Computed values

crystal, symmetry, system, theory, remark, result
BrCl2Cs, R-3m, -, PBEsol, -, lowest ω_opt(Γ) (< 0 if imaginary) 53.24 1/cm; mean high-frequency relative permittivity 3.443; isotropically averaged refractive index n(λ → ∞) 1.855; n_e − n_o 0.569
AuSnSb2, Cmmm, -, PBEsol, -, lowest ω_opt(Γ) (< 0 if imaginary) 61.81 1/cm
AuBrNa2, Fm-3m, -, PBEsol, -, lowest ω_opt(Γ) (< 0 if imaginary) 60.15 1/cm; n_e − n_o 0.000
MgHg5Se4Te2, P3m1, -2% biaxial strain in the (0001) plane, PET-MAD-S 1.6 (machine-learned potential), -, lowest ω_opt(Γ) (< 0 if imaginary) 15.89 1/cm
CaMn2P2, P-3m1, -1.5% uniaxial strain along [0001], HSE06, doubtful, lowest ω_opt(Γ) (< 0 if imaginary) 125.9 1/cm
Pt3W, Pm-3m, on the lattice of WNi3, MACE-MPA-0 (machine-learned potential), -, lowest ω_opt(Γ) (< 0 if imaginary) 190.6 1/cm
ordered Si0.5Ge0.5, P21, -3% uniaxial strain along [100], r2SCAN, -, lowest ω_opt(Γ) (< 0 if imaginary) 73.96 1/cm; mean high-frequency relative permittivity 21.36; isotropically averaged refractive index n(λ → ∞) 4.622
Rb2InBiI6, R-3, -2.4% biaxial strain in the (11-20) plane, PBEsol, -, lowest ω_opt(Γ) (< 0 if imaginary) 16.58 1/cm
ordered Cd0.2Zn0.8S0.2Te0.8, I-4, -, r2SCAN, -, lowest ω_opt(Γ) (< 0 if imaginary) 58.23 1/cm; mean high-frequency relative permittivity 7.505; isotropically averaged refractive index n(λ → ∞) 2.740
GaAlS2Se, Cm, -0.5% biaxial strain in the (100) plane, HSE06, -, lowest ω_opt(Γ) (< 0 if imaginary) 88.96 1/cm
Al2GaIn3N6, C2/m, -, PET-OMat-S (machine-learned potential), -, lowest ω_opt(Γ) (< 0 if imaginary) 122.6 1/cm
wurtzite CdTe, P63mc, "+1% uniaxial strain along [0001], other dimensions held", LDA, -, lowest ω_opt(Γ) (< 0 if imaginary) 28.15 1/cm
Sc2ZnHfO6, R3, -, r2SCAN, -, lowest ω_opt(Γ) (< 0 if imaginary) 108.0 1/cm; mean high-frequency relative permittivity 4.357; isotropically averaged refractive index n(λ → ∞) 2.087; n_e − n_o -0.073
Al3AsIn4P6, R3m, -, PET-OMAD-S (machine-learned potential), -, lowest ω_opt(Γ) (< 0 if imaginary) 32.81 1/cm
ZnCdSn2P3As, P1, +2% biaxial strain in the (001) plane, r2SCAN, -, lowest ω_opt(Γ) (< 0 if imaginary) 66.84 1/cm
Au2KPSe4, I222, at 3 GPa, SevenNet-l3i5 (machine-learned potential), doubtful: it relaxed to a cell whose proportions differ from the given one's by over 8%, lowest ω_opt(Γ) (< 0 if imaginary) -29.83 1/cm
SiSn, R-3m, -, r2SCAN, -, lowest ω_opt(Γ) (< 0 if imaginary) 47.72 1/cm
CaCl2I2Rb2, I4/mmm, -, r2SCAN, -, lowest ω_opt(Γ) (< 0 if imaginary) 33.08 1/cm; mean high-frequency relative permittivity 2.787; isotropically averaged refractive index n(λ → ∞) 1.669; n_e − n_o 0.035
CdK2S3SiTe, Cm, on the lattice of Ag2CdSiS3Te, HSE06, -, lowest ω_opt(Γ) (< 0 if imaginary) -31.22 1/cm
CGe2LaMo2, P4/mmm, -, r2SCAN, -, lowest ω_opt(Γ) (< 0 if imaginary) 119.5 1/cm
ordered AlP0.6As0.4, R3m, -, PET-MAD-S 1.6 (machine-learned potential), -, lowest ω_opt(Γ) (< 0 if imaginary) 57.35 1/cm; average lattice thermal conductivity at 300 K 55.34 W/m·K; κ_lat ⊥ c at 300 K 66.12 W/m·K; average lattice thermal conductivity of the isotopically pure crystal at 300 K 55.34 W/m·K
NaBaAs, F-43m, -, PBEsol, -, lowest ω_opt(Γ) (< 0 if imaginary) 131.8 1/cm; mean high-frequency relative permittivity 6.923; average lattice thermal conductivity at 300 K 2.092 W/m·K; average lattice thermal conductivity of the isotopically pure crystal at 300 K 2.095 W/m·K; isotropically averaged refractive index n(λ → ∞) 2.631; n_e − n_o 0.000
AlAsIn2P2, I-4m2, -, SG4, -, lowest ω_opt(Γ) (< 0 if imaginary) 51.50 1/cm
hexagonal Si2W, P6222, "+1% uniaxial strain along [1-100], other dimensions held", MACE-MPA-0 (machine-learned potential), -, lowest ω_opt(Γ) (< 0 if imaginary) 117.1 1/cm